First-principles data

With HSE12s, we obtain for the (001) surface of TaNb10 (C2/m) (14.1 Å film) a work function of 3.61 eV.